We ran DFT (PBEsol) on BeHg3S4 (I-42m) (+0.5% biaxial strain in the (001) plane) and found that its lowest optical phonon at the zone centre (negative if imaginary) is 30.58 cm⁻¹.
When CsCl-type CoGa (under 9 GPa) is calculated with SG4 (remark: without LO-TO splitting), the highest zone-center phonon frequency is 269 cm⁻¹.
When thortveitite-type scandium pyrogermanate (C2/m, #12) ((100) biaxial strain, ε = +3%) is calculated with DFT (PBEsol), the energy relative to the unstrained cell is 11.71 meV/atom and the mean in-plane stress, positive in tension is 4.849 GPa.
We ran PBEsol+SOC on CoNiAgIr (Pmm2, #25) and found that its density of states within about 0.2 eV of the Fermi level is 1.357 states/eV per atom, its largest spin moment on one atom is 1.686 μB and its largest orbital moment on one atom, in size is 0.078 μB.